Simulation summary

formula  symmetry  system  theory  unit-cell parameter a [angstrom]  cell parameter along the c axis [angstrom]  average bond length at the dopant site (6 nearest neighbors) [angstrom]  atomic volume change ΔΩ/Ω0 [%]
rhombohedral GeSb₂Se₄  R3m  substitutional I on the Se site (I_Se) (next to 6 Sb), I doping level: 6.25%  rev-vdW-DF2  4.047  39.40  3.205  2.391